Computed values

## amorphous In-Ga-Zn oxide (In:Ga:Zn = 2:1:1), H atom (neighbours Zn at 1.67 Å (which has 3 O), In at 1.83 Å (4 O); nearest O at 2.32 and 2.72 Å) at an O vacancy with one H 3.4 Å away (charge 0; as H on metal; the missing O was bonded to 3 In and 1 Zn; the metals nearest to the vacant site are Ga at 1.7 Å, In at 1.8 Å, In at 2.3 Å, Zn at 2.9 Å and In at 3.6 Å)
HSE06 on r2SCAN geometries results
remark: not checked against measurements; a learned potential made the glass; this form is never the stable one in HSE06
¹H a_iso: 9.6 MHz
¹H HFCC (smallest-magnitude principal component): 8.0 MHz
principal hyperfine parameter Aii of ¹H (second largest in magnitude): 8.6 MHz
¹H hyperfine interaction along the principal axis of strongest coupling: 12.1 MHz

## amorphous In-Ga-Zn-O (In:Ga:Zn = 1:1:4), H atom (neighbours Zn at 1.73 Å (which has 3 O), In at 1.94 Å (5 O); nearest O at 2.70 and 2.75 Å) at an O vacancy holding one H (charge 0; as H on metal; the missing O was bonded to 1 In and 2 Zn; nearest metals Zn at 1.6 Å, In at 2.1 Å, In at 2.5 Å, Ga at 3.0 Å and Zn at 3.0 Å)
LAK on r2SCAN geometries results
remark: not checked against measurements; a learned potential made the glass; this form is never the stable one in HSE06
¹H a_iso: 112 MHz
¹H HFCC (smallest-magnitude principal component): 109 MHz
principal hyperfine parameter Aii of ¹H (second largest in magnitude): 111 MHz
¹H hyperfine interaction along the principal axis of strongest coupling: 118 MHz

## amorphous indium-zinc oxide (5:1 In:Zn), H that isn't a hydroxyl's at an O vacancy holding one H (charge 0; with one electron trapped on metals)
r²SCAN results
remark: not checked against measurements; a learned potential made the glass; such forms are almost never the stable ones; most sites may ionize in a larger cell; some sites ionize in HSE06; some sites have a separate and much higher structure than the next lower charge's
mean ¹H A_iso over 7 sites: 53 MHz
minimum isotropic ¹H hyperfine coupling constant over 7 sites: 21 MHz
maximum isotropic ¹H hyperfine coupling constant over 7 sites: 94 MHz
¹H isotropic hyperfine coupling (A_iso) scatter (1σ, N = 7 sites): 28 MHz

## amorphous indium-zinc oxide (2:1 In:Zn), H atom (neighbours Zn at 1.72 Å (which has 3 O), In at 1.87 Å (3 O); nearest O at 2.65 and 2.77 Å) at an O vacancy with one H 3.3 Å away (charge 0; as H on metal; the missing O was bonded to 1 In and 2 Zn; the metals nearest to the vacant site are In at 2.0 Å, In at 2.0 Å, In at 2.6 Å, In at 2.7 Å and In at 3.8 Å)
r²SCAN results
remark: not checked against measurements; a learned potential made the glass; it may ionize in a larger cell; this form is never the stable one in HSE06
¹H a_iso: 121 MHz
¹H HFCC (smallest-magnitude principal component): 119 MHz
principal hyperfine parameter Aii of ¹H (second largest in magnitude): 120 MHz
¹H hyperfine interaction along the principal axis of strongest coupling: 124 MHz

## amorphous gallium-zinc oxide (1:1 Ga:Zn), H atom (neighbours Ga at 1.64 Å (which has 3 O), Ga at 1.80 Å (3 O); nearest O at 2.62 and 2.70 Å) at an O vacancy holding one H (charge 0; as H on metal; the missing O was bonded to 2 Ga and 1 Zn; nearest metals Ga at 1.7 Å, Ga at 1.9 Å, Zn at 2.3 Å, Zn at 3.0 Å and Zn at 3.3 Å)
r²SCAN results
remark: not checked against measurements; a learned potential made the glass; it may ionize in a larger cell; this form is never the stable one in HSE06
¹H a_iso: 60.9 MHz
¹H HFCC (smallest-magnitude principal component): 49.9 MHz
principal hyperfine parameter Aii of ¹H (second largest in magnitude): 50.7 MHz
¹H hyperfine interaction along the principal axis of strongest coupling: 82.1 MHz

## a-InGaZnO₄ (cooling rate 3 K/ps), H atom (neighbours Ga at 1.68 Å (which has 4 O), Ga at 1.93 Å (3 O); nearest O at 2.58 and 2.60 Å) at an O vacancy holding one H (charge 0; as H on metal; the missing O was bonded to 3 Ga; nearest metals Ga at 1.7 Å, Ga at 1.9 Å, Ga at 2.2 Å, Ga at 3.0 Å and Zn at 3.4 Å)
LAK on r2SCAN geometries results
remark: not checked against measurements; a learned potential made the glass; this form is never the stable one in HSE06
¹H a_iso: 143 MHz
¹H HFCC (smallest-magnitude principal component): 133 MHz
principal hyperfine parameter Aii of ¹H (second largest in magnitude): 134 MHz
¹H hyperfine interaction along the principal axis of strongest coupling: 161 MHz

## amorphous In-Ga-Zn-O (In:Ga:Zn = 2:3:1), H atom (neighbours Ga at 1.54 Å (which has 3 O); nearest O at 2.24 and 2.62 Å) at an O vacancy with one H 3.0 Å away (charge 0; as H on metal; the missing O was bonded to 2 Ga and 1 Zn; the metals nearest to the vacant site are Zn at 2.1 Å, In at 2.1 Å, In at 2.5 Å, Ga at 3.2 Å and Ga at 3.6 Å)
r²SCAN results
remark: not checked against measurements; a learned potential made the glass; this form is never the stable one in HSE06
¹H a_iso: 6.5 MHz
¹H HFCC (smallest-magnitude principal component): 5.1 MHz
principal hyperfine parameter Aii of ¹H (second largest in magnitude): 5.4 MHz
¹H hyperfine interaction along the principal axis of strongest coupling: 9.1 MHz

## amorphous In-Ga-Zn oxide (In:Ga:Zn = 2:1:2), H atom (neighbours In at 1.79 Å (which has 5 O), In at 1.98 Å (5 O); nearest O at 2.47 and 2.52 Å) at an O vacancy with one H 3.8 Å away (charge 0; as H on metal; the missing O was bonded to 2 In and 1 Zn; the metals nearest to the vacant site are Zn at 1.6 Å, Ga at 1.8 Å, Zn at 2.2 Å, Zn at 3.1 Å and In at 3.1 Å)
HSE06 on r2SCAN geometries results
remark: not checked against measurements; a learned potential made the glass; this form is never the stable one in HSE06
¹H a_iso: 7.9 MHz
¹H HFCC (smallest-magnitude principal component): 6.9 MHz
principal hyperfine parameter Aii of ¹H (second largest in magnitude): 7.2 MHz
¹H hyperfine interaction along the principal axis of strongest coupling: 9.5 MHz

## amorphous In-Ga oxide (In:Ga = 1:1), H atom (neighbours Ga at 1.61 Å (which has 3 O), In at 2.07 Å (5 O); nearest O at 2.57 and 2.65 Å) at an O vacancy holding one H (charge 0; as H on metal; the missing O was bonded to 1 In and 2 Ga; nearest metals Ga at 1.8 Å, In at 2.1 Å, Ga at 2.8 Å, In at 3.5 Å and Ga at 3.7 Å)
LAK on r2SCAN geometries results
remark: not checked against measurements; a learned potential made the glass; it may ionize in a larger cell; this form is never the stable one in HSE06
¹H a_iso: 23.2 MHz
¹H HFCC (smallest-magnitude principal component): 19.6 MHz
principal hyperfine parameter Aii of ¹H (second largest in magnitude): 21.0 MHz
¹H hyperfine interaction along the principal axis of strongest coupling: 29.1 MHz

## amorphous In-Ga-Zn-O (In:Ga:Zn = 3:1:1), H atom (neighbours In at 1.83 Å (which has 5 O), In at 1.97 Å (4 O); nearest O at 2.79 and 2.79 Å) at an O vacancy holding one H (charge 0; as H on metal; the missing O was bonded to 3 In; nearest metals In at 2.0 Å, In at 2.1 Å, In at 2.1 Å, Ga at 3.5 Å and In at 3.8 Å)
r²SCAN results
remark: not checked against measurements; a learned potential made the glass; it may ionize in a larger cell; this form is never the stable one in HSE06
¹H a_iso: 96 MHz
¹H HFCC (smallest-magnitude principal component): 93.0 MHz
principal hyperfine parameter Aii of ¹H (second largest in magnitude): 94.0 MHz
¹H hyperfine interaction along the principal axis of strongest coupling: 100 MHz

## amorphous In-Ga-Zn-O (In:Ga:Zn = 4:1:1), H atom (neighbours Ga at 1.79 Å (which has 4 O), In at 1.84 Å (5 O); nearest O at 2.47 and 2.49 Å) at an O vacancy with one H 4.2 Å away (charge 0; as H on metal; the missing O was bonded to 1 In and 2 Ga; the metals nearest to the vacant site are In at 1.9 Å, Zn at 2.0 Å, In at 2.4 Å, In at 2.5 Å and Ga at 3.4 Å)
r²SCAN results
remark: not checked against measurements; a learned potential made the glass; the structure isn't a minimum in HSE06; this form is never the stable one in HSE06
¹H a_iso: 9.1 MHz
¹H HFCC (smallest-magnitude principal component): 8.3 MHz
principal hyperfine parameter Aii of ¹H (second largest in magnitude): 8.6 MHz
¹H hyperfine interaction along the principal axis of strongest coupling: 10.4 MHz